First-principles data

| Formula | Case | Theory | Remark | Hf 4f7/2 core-level shift with respect to the substrate line [eV] | Initial-state part of BE(Hf 4f7/2) − BE(substrate Hf 4f7/2) [eV] | Final-state (screening) contribution to the Hf 4f7/2 binding energy shift from the substrate line [eV] |
|---|---|---|---|---|---|---|
| aminated m-HfO2(001) surface with bridging NH2 and bridging OH coverages of 3.8 and 3.8 nm⁻², respectively | surface Hf atom (bonded to 5 O and N, and to O of the adsorbate; 1.2 Å below the adsorbate-free surface's top heavy atom) beside the adsorbed product of the step N-H* + MoO2Cl2 → N-MoO2Cl* + HCl, coverage 0.95 per nm² | r2SCAN ΔSCF on r2SCAN+rVV10 geometries | its lab check passed, but had no case like this; the surface is metastable, as it has a lower form; the product may have lower forms; less sure for a transition metal in a compound | -0.30 | -0.43 | 0.13 |